| Formula | Method | Remark | Distance to the nearest Ti atom (at the easiest hop's saddle) [Å] | Height above the clean surface's outermost atom (at the easiest hop's saddle) [Å] | Magnitude of its Hirshfeld spin moment (at the easiest hop's saddle) [μB] |
|---|---|---|---|---|---|
| chromium adatom on titanium (0001) | PBEsol | the program warned about an electronic state | 2.42 | 1.86 | 3.54 |